| formula | space group | system | theory | remark | result |
|---|---|---|---|---|---|
| ScCo2 | P63/mmc | (10-10) surface, 4.1 Å film | SevenNet-l3i5 (machine-learned potential) | - | surface energy 1.65 J/m2 |
| MgBaS2(100) slab | Pnma, no. 62 | 3.6 Å film | PBEsol | - | calculated band gap 2.44 eV |
| Cu3Pt2Co3 | Pmmm, no. 47 | neutral vacant platinum site (next to 4 Co and 8 Cu), 32-atom cell, from the pure elements | PBEsol | - | formation energy 2.13 eV |
| Zn4Hg3S7 | I-4m2, no. 119 | neutral vacant mercury site (site 1 of 2), 28-atom cell, from the pure elements | SOGGA | doubtful: it includes the strain energy of another functional's geometry | formation energy 2.92 eV |
| ZrNH(110) slab | F-43m, no. 216 | 3.5 Å film | HSE06 | - | electron affinity 2.14 eV |
| BaBF5 | Pmn2_1, no. 31 | - | GW (G₀W₀@r2SCAN) | - | calculated widest gap near the Fermi level 11.29 eV; calculated gap between filled and empty levels 11.29 eV |
| AlTi17S18 | R3m, no. 160 | - | r2SCAN+D3(BJ) | - | density of states within about 0.4 eV of the Fermi level 0.313 states/eV per atom |
| Ga4NP2As | Pm | S substituting for N, 1 in 4 | LDA | doubtful: it includes the strain energy of another functional's geometry | substitution energy -0.68 eV |